Simulation summary

formula, symmetry, functional, remark, ΔH_mix relative to Tl2TiF6 (P-3m1) and Cs2TiF6 (P-3m1) [meV per atom]
CsTlTiF6, P3m1, DFT (PBEsol), doubtful: the cell and its end members may not have kept one structure, 4.406